DFT results

According to r2SCAN+rVV10, Ag(001) on Mo-ended MoC(0001) (tungsten carbide structure) has an interfacial cleavage energy of 2.90 J m-2, a min(W_sep, 2γ_metal) of 2.59 J m-2, a contact angle of 0 ° and a metal–substrate distance of 2.36 angstrom.
According to r2SCAN+rVV10, C2/m Sr2Ru3O10(100) on P4/mmm TaRu(110) has a work of separation (WoS) of 4.17 J m-2, a closest atomic contact across the interface of 1.82 angstrom and a ΔΦ (film relative to the substrate) of -0.514 eV.
At the r2SCAN+rVV10 level, Cmcm Sr2Ta2O7(010) on I4mm BaSrTi2O6(100) [perovskite (110)] shows a work of separation (WoS) of 0.949 J m-2, a closest atomic contact across the interface of 2.40 angstrom and an interface dipole of -0.848 eV.
According to r2SCAN+rVV10 with HSE06 band edges, tetragonal AgAuF4(110)/tetragonal AgInS2(110) has a ΔEv (film relative to the substrate) of -1.17 eV and a ΔEc (film relative to the substrate) of -0.327 eV.
According to r2SCAN+rVV10, rhombohedral Bi2Se3(0001) deposited on tetragonal HfO2(101) has a work of separation (WoS) of 0.311 J m-2, a closest atomic contact across the interface of 3.07 angstrom and an interface dipole of -0.237 eV.
At the r2SCAN with HSE06 band edges level, Pb3Os on amorphous Al2O3 (remark: a learned potential made the glass; doubtful) shows a barrier height ΦBp of 4.18 eV.
At the r2SCAN+rVV10 with HSE06 band edges level, hexagonal TaB2(10-12) on a tetragonal ZnIn2Te4(100) substrate (remark: this method failed a lab check: a barrier's change between two metals on one substrate) shows a barrier height ΦBn of 1.13 eV and a barrier height ΦBp of 0.313 eV.
According to r2SCAN+rVV10, orthorhombic TlI(010) deposited on trigonal Ge2As2Te5(0001) has a work of separation (WoS) of 0.304 J m-2, a closest atomic contact across the interface of 3.70 angstrom and an interface dipole of -0.0659 eV.